Computed values

Compound & Space group & Theory & Volume [Å^3/atom] \\
\hline
Nb$_4$Mo & #87 & MACE-MPA-0 (machine-learned potential) & 18 \\